Computed values

monoclinic ZrO2, N-Nb pair (N_O–Nb_Zr), charge +1, spin 1/2, on the O site with 3 Zr at a mean 2.09 Å, about C1 symmetry, nucleus: Zr with 6 O at 2.03 to 2.27 Å and 1 N at 2.25 Å, 2.25 Å from the atom with the most spin; DD-PBE0 on HSE06 geometries (remark: not checked against measurements; this charge is never the stable one); e²qQ/h (⁹¹Zr): -26.7 MHz